Simulation summary

| Crystal | Space group | Theory | Result |
|---|---|---|---|
| TiMoN | P4/nmm | HSE06 | K<sub>0</sub> 276 GPa |
| YTi<sub>2</sub>N<sub>3</sub> | I4/mmm | MS0 | E<sub>f</sub> -1.6 eV/atom |